According to r2SCAN+rVV10 shifted to the HSE06 gap, C<sub>6</sub>H<sub>6</sub>N<sub>2</sub>O [P2<sub>1</sub>/c] has an onset of direct absorption at 1 per μm of 4.92 eV, a theoretical onset above band gap of 0.20 eV, an onset of direct absorption at 10 per μm of 5.09 eV, a direct absorption at 589 nm of 0.00 per μm and an efficiency of an ideal solar cell 0.5 μm thick by direct absorption of 0.0 %.

According to r2SCAN shifted to the HSE06 gap, Li<sub>6</sub>PuO<sub>6</sub> [R-3m] has an onset of direct absorption at 1 per μm of 3.54 eV, a theoretical onset above band gap of 0.63 eV, an onset of direct absorption at 10 per μm of 4.58 eV, a direct absorption at 589 nm of 0.00 per μm and an efficiency of an ideal solar cell 0.5 μm thick by direct absorption of 0.5 %.

According to r2SCAN+rVV10 shifted to the HSE06 gap, C<sub>5</sub>H<sub>8</sub>N<sub>4</sub>OS [P2<sub>1</sub>/c] has an onset of direct absorption at 1 per μm of 4.47 eV, a theoretical onset above band gap of 0.01 eV, an onset of direct absorption at 10 per μm of 4.51 eV, a direct absorption at 589 nm of 0.00 per μm and an efficiency of an ideal solar cell 0.5 μm thick by direct absorption of 0.0 %.

According to r2SCAN+rVV10 shifted to the HSE06 gap, C<sub>18</sub>H<sub>38</sub>Cl<sub>4</sub>CrO<sub>4</sub>Zn<sub>2</sub> [P-1] has an onset of direct absorption at 1 per μm of 6.27 eV, a theoretical onset above band gap of 2.63 eV, an onset of direct absorption at 10 per μm of 7.64 eV, a direct absorption at 589 nm of 0.00 per μm and an efficiency of an ideal solar cell 0.5 μm thick by direct absorption of 0.0 %.

According to r2SCAN shifted to the HSE06 gap, strontium arsenate [R-3m] has an onset of direct absorption at 1 per μm of 6.50 eV, a theoretical onset above band gap of 0.35 eV, an onset of direct absorption at 10 per μm of 7.01 eV, a direct absorption at 589 nm of 0.00 per μm and an efficiency of an ideal solar cell 0.5 μm thick by direct absorption of 0.0 %.

At the r2SCAN+rVV10 shifted to the HSE06 gap level, Bi(AsF<sub>6</sub>)F<sub>2</sub> [P2<sub>1</sub>/m] shows an onset of direct absorption at 1 per μm of 6.41 eV, a theoretical onset above band gap of 0.27 eV, an onset of direct absorption at 10 per μm of 7.11 eV, a direct absorption at 589 nm of 0.00 per μm and an efficiency of an ideal solar cell 0.5 μm thick by direct absorption of 0.0 %.

At the r2SCAN shifted to the HSE06 gap level, HfZr3O8 [P1] shows an onset of direct absorption at 1 per μm of 5.87 eV, a theoretical onset above band gap of 0.33 eV, an onset of direct absorption at 10 per μm of 6.17 eV, a direct absorption at 589 nm of 0.00 per μm and an efficiency of an ideal solar cell 0.5 μm thick by direct absorption of 0.0 %.

At the r2SCAN+rVV10 shifted to the HSE06 gap level, Cs5Nb2S4Br9 [Immm] shows an onset of direct absorption at 1 per μm of 3.29 eV, a theoretical onset above band gap of 0.52 eV, an onset of direct absorption at 10 per μm of 3.82 eV, a direct absorption at 589 nm of 0.00 per μm and an efficiency of an ideal solar cell 0.5 μm thick by direct absorption of 2.3 %.

According to r2SCAN+rVV10 shifted to the HSE06 gap, C<sub>14</sub>H<sub>17</sub>N<sub>5</sub>OS<sub>2</sub>Zn [P-1] has an onset of direct absorption at 1 per μm of 3.24 eV, a theoretical onset above band gap of 0.00 eV, an onset of direct absorption at 10 per μm of 3.35 eV, a direct absorption at 589 nm of 0.00 per μm and an efficiency of an ideal solar cell 0.5 μm thick by direct absorption of 2.4 %.

According to r2SCAN+rVV10 shifted to the HSE06 gap, CsHoS<sub>2</sub> [R-3m] (remark: 4f levels left out) has an onset of direct absorption at 1 per μm of 3.65 eV, a theoretical onset above band gap of 0.66 eV, an onset of direct absorption at 10 per μm of 3.81 eV, a direct absorption at 589 nm of 0.00 per μm and an efficiency of an ideal solar cell 0.5 μm thick by direct absorption of 0.5 %.

According to r2SCAN+rVV10 shifted to the HSE06 gap, K<sub>4</sub>Tc<sub>2</sub>OCl<sub>10</sub> [I4/mmm] has an onset of direct absorption at 1 per μm of 3.45 eV, a theoretical onset above band gap of 0.48 eV, an onset of direct absorption at 10 per μm of 3.50 eV, a direct absorption at 589 nm of 0.00 per μm and an efficiency of an ideal solar cell 0.5 μm thick by direct absorption of 1.5 %.

According to r2SCAN shifted to the HSE06 gap, Rb<sub>6</sub>Si<sub>10</sub>O<sub>23</sub> [Amm2] has an onset of direct absorption at 1 per μm of 6.42 eV, a theoretical onset above band gap of 0.35 eV, an onset of direct absorption at 10 per μm of 8.30 eV, a direct absorption at 589 nm of 0.00 per μm and an efficiency of an ideal solar cell 0.5 μm thick by direct absorption of 0.0 %.

According to r2SCAN+rVV10 shifted to the HSE06 gap, C<sub>5</sub>H<sub>6</sub>S<sub>4</sub> [C2/c] has an onset of direct absorption at 1 per μm of 3.01 eV, a theoretical onset above band gap of 0.03 eV, an onset of direct absorption at 10 per μm of 3.03 eV, a direct absorption at 589 nm of 0.00 per μm and an efficiency of an ideal solar cell 0.5 μm thick by direct absorption of 4.5 %.

At the r2SCAN shifted to the HSE06 gap level, Sr<sub>3</sub>PdGa<sub>10</sub>O<sub>20</sub> [C2/m] shows an onset of direct absorption at 1 per μm of 4.19 eV, a theoretical onset above band gap of 0.36 eV, an onset of direct absorption at 10 per μm of 4.51 eV, a direct absorption at 589 nm of 0.00 per μm and an efficiency of an ideal solar cell 0.5 μm thick by direct absorption of 0.0 %.

At the r2SCAN shifted to the HSE06 gap level, calcium metaniobate [Pbcn] shows an onset of direct absorption at 1 per μm of 5.45 eV, a theoretical onset above band gap of 0.11 eV, an onset of direct absorption at 10 per μm of 5.50 eV, a direct absorption at 589 nm of 0.00 per μm and an efficiency of an ideal solar cell 0.5 μm thick by direct absorption of 0.0 %.

According to r2SCAN+U shifted to the HSE06 gap, YAc2MoO6 [P21/c] has an onset of direct absorption at 1 per μm of 3.37 eV, a theoretical onset above band gap of 0.28 eV, an onset of direct absorption at 10 per μm of 5.28 eV, a direct absorption at 589 nm of 0.00 per μm and an efficiency of an ideal solar cell 0.5 μm thick by direct absorption of 1.8 %.

According to r2SCAN shifted to the HSE06 gap, LuAl3(BO3)4 [R32] has an onset of direct absorption at 1 per μm of 7.80 eV, a theoretical onset above band gap of 0.09 eV, an onset of direct absorption at 10 per μm of 8.41 eV, a direct absorption at 589 nm of 0.00 per μm and an efficiency of an ideal solar cell 0.5 μm thick by direct absorption of 0.0 %.

According to r2SCAN+rVV10 shifted to the HSE06 gap, C<sub>7</sub>H<sub>4</sub>IN [P2<sub>1</sub>/c] has an onset of direct absorption at 1 per μm of 4.00 eV, a theoretical onset above band gap of 0.06 eV, an onset of direct absorption at 10 per μm of 4.55 eV, a direct absorption at 589 nm of 0.00 per μm and an efficiency of an ideal solar cell 0.5 μm thick by direct absorption of 0.0 %.

According to r2SCAN+rVV10 shifted to the HSE06 gap, C<sub>16</sub>H<sub>17</sub>NO<sub>5</sub> [P-1] has an onset of direct absorption at 1 per μm of 4.25 eV, a theoretical onset above band gap of 0.72 eV, an onset of direct absorption at 10 per μm of 4.98 eV, a direct absorption at 589 nm of 0.00 per μm and an efficiency of an ideal solar cell 0.5 μm thick by direct absorption of 0.1 %.

According to r2SCAN+rVV10 shifted to the HSE06 gap, C<sub>7</sub>H<sub>7</sub>AgO<sub>3</sub>S [P2<sub>1</sub>/c] has an onset of direct absorption at 1 per μm of 5.08 eV, a theoretical onset above band gap of 0.35 eV, an onset of direct absorption at 10 per μm of 5.21 eV, a direct absorption at 589 nm of 0.00 per μm and an efficiency of an ideal solar cell 0.5 μm thick by direct absorption of 0.0 %.

At the r2SCAN shifted to the HSE06 gap level, KP<sub>3</sub>O<sub>8</sub> [P-3] shows an onset of direct absorption at 1 per μm of 7.99 eV, a theoretical onset above band gap of 0.71 eV, an onset of direct absorption at 10 per μm of 8.28 eV, a direct absorption at 589 nm of 0.00 per μm and an efficiency of an ideal solar cell 0.5 μm thick by direct absorption of 0.0 %.

At the r2SCAN+rVV10 shifted to the HSE06 gap level, Ba<sub>4</sub>Se<sub>3</sub>S [Cmmm] shows an onset of direct absorption at 1 per μm of 3.04 eV, a theoretical onset above band gap of 0.19 eV, an onset of direct absorption at 10 per μm of 3.30 eV, a direct absorption at 589 nm of 0.00 per μm and an efficiency of an ideal solar cell 0.5 μm thick by direct absorption of 4.0 %.

According to r2SCAN shifted to the HSE06 gap, LiGaMo2O8 [P-1] has an onset of direct absorption at 1 per μm of 5.09 eV, a theoretical onset above band gap of 0.06 eV, an onset of direct absorption at 10 per μm of 5.32 eV, a direct absorption at 589 nm of 0.00 per μm and an efficiency of an ideal solar cell 0.5 μm thick by direct absorption of 0.0 %.

At the r2SCAN+U+rVV10 shifted to the HSE06 gap level, Tl<sub>2</sub>MoOF<sub>5</sub> [I4mm] shows an onset of direct absorption at 1 per μm of 3.24 eV, a theoretical onset above band gap of 0.12 eV, an onset of direct absorption at 10 per μm of 4.67 eV, a direct absorption at 589 nm of 0.00 per μm and an efficiency of an ideal solar cell 0.5 μm thick by direct absorption of 0.7 %.